DFT results

crystal; symmetry; system; method; remark; result
Pb₃Sn₂Si₃; Amm2, No. 38; -; DFT-HSE06; -; calculated energy gap 0.00 eV
NiIrSr₂; R3m, No. 160; -; DFT (LDA); doubtful: it includes the strain energy of another functional's geometry; ΔHf -0.18 eV atom⁻¹
BaSrLu2Se6; Cm; -; DFT-r2SCAN; without LO-TO splitting; ω_max(Γ) 223 1/cm
Zn₂Cd₂S₃Se; Cmm2, No. 35; +3.6% uniaxial strain along [010], other dimensions held; DFT-HSE06; -; calculated direct band gap 2.077 eV
Be₄Na₄As₃P; I4mm, No. 107; -; r2SCAN+D3(BJ)-ATM; -; ΔHf -0.53 eV atom⁻¹
Ti6C; Cmmm; -; MACE-MPA-0 (machine-learned potential); -; ΔHf -0.19 eV atom⁻¹
InRhZr₄; P4/mmm, No. 123; -; vdW-DF3-opt2; -; near-Fermi-level density of states (DOS, window half-width ≈ 0.2 eV) 0.769 states/eV per atom
ZrHf₃C₄; P-6m2, No. 187; -; rSCAN; doubtful: it includes the strain energy of another functional's geometry; ΔHf -0.91 eV atom⁻¹
MgGePAs; I2₁2₁2₁, No. 24; -; DFT-PBEsol; -; ΔHf -0.26 eV atom⁻¹
GaNb₅; P2/m, No. 10; -; DFT-HSE06; -; near-Fermi-level density of states (DOS, window half-width ≈ 0.4 eV) 0.714 states/eV per atom
Cu₂ScLuO₄; P-3m1, No. 164; -; DFT-PBEsol; -; "lowest optical phonon frequency at Γ (imaginary shown as negative) 37.93 1/cm; relative permittivity εr (electronic contribution, averaged over directions) 5.695; mean long-wavelength refractive index 2.386; birefringence (ne − no) -0.162"
GaInLi₂O₄; I-4, No. 82; -; DFT-HSE06; without LO-TO splitting; ω_max(Γ) 675 1/cm